- Ga3NP2 (#156): PET-OMat-S (machine-learned potential) C44 47.91 GPa, Poisson's ratio (Voigt–Reuss–Hill average) 0.253, H_V (empirical estimate) 7.832 GPa, longitudinal sound velocity v_l (polycrystalline) 5.935 km/s, transverse wave speed c_T in a polycrystalline solid 3.415 km/s, elastic Debye temperature θ_D 432.9 K
- CoCu (#187): SevenNet-0 (machine-learned potential) C44 37.56 GPa, Poisson's ratio (Voigt–Reuss–Hill average) 0.349, longitudinal sound velocity v_l (polycrystalline) 4.828 km/s, transverse wave speed c_T in a polycrystalline solid 2.326 km/s, elastic Debye temperature θ_D 345.5 K
- CoNi4Si10 (R-3m): SevenNet-0 (machine-learned potential) C44 16.68 GPa
- MnFeCo3Ni3 (#99): PET-OMat-S (machine-learned potential) C44 123.7 GPa
- NbSiBi (#129): PET-OMat-S (machine-learned potential) C44 96.31 GPa, Poisson's ratio (Voigt–Reuss–Hill average) 0.222, longitudinal sound velocity v_l (polycrystalline) 4.793 km/s, transverse wave speed c_T in a polycrystalline solid 2.864 km/s, elastic Debye temperature θ_D 348.1 K
- CaZrNi6Si4 (#191): MACE-MPA-0 (machine-learned potential) C44 83.99 GPa
- MgBe2As2 (P-3m1), on the lattice of MgBe2P2: CHGNet 0.3.0 (machine-learned potential) C44 26.14 GPa, Poisson's ratio (Voigt–Reuss–Hill average) 0.438, longitudinal sound velocity v_l (polycrystalline) 5.003 km/s, transverse wave speed c_T in a polycrystalline solid 1.658 km/s, elastic Debye temperature θ_D 231.0 K
- In2AlP3 (P3m1): PET-OMAD-S+D3(BJ) (machine-learned potential) C44 28.46 GPa, Poisson's ratio (Voigt–Reuss–Hill average) 0.308, H_V (empirical estimate) 4.964 GPa, longitudinal sound velocity v_l (polycrystalline) 5.307 km/s, transverse wave speed c_T in a polycrystalline solid 2.797 km/s, elastic Debye temperature θ_D 327.3 K
- FeIr2Ni (#123): PET-OMat-S (machine-learned potential) (remark: not the ground state) C44 169.3 GPa, Poisson's ratio (Voigt–Reuss–Hill average) 0.275, longitudinal sound velocity v_l (polycrystalline) 5.007 km/s, transverse wave speed c_T in a polycrystalline solid 2.788 km/s, elastic Debye temperature θ_D 393.6 K
- SrZrPd2As2 (#160): PET-OMat-S (machine-learned potential) C44 15.87 GPa, Poisson's ratio (Voigt–Reuss–Hill average) 0.353, longitudinal sound velocity v_l (polycrystalline) 3.942 km/s, transverse wave speed c_T in a polycrystalline solid 1.877 km/s, elastic Debye temperature θ_D 222.6 K
- MgHfO3 (#161): MACE-MPA-0 (machine-learned potential) C44 93.61 GPa, Poisson's ratio (Voigt–Reuss–Hill average) 0.267, longitudinal sound velocity v_l (polycrystalline) 6.277 km/s, transverse wave speed c_T in a polycrystalline solid 3.541 km/s, elastic Debye temperature θ_D 517.3 K
- wurtzite InP (#186): GFN1-xTB (tight binding) C44 20.27 GPa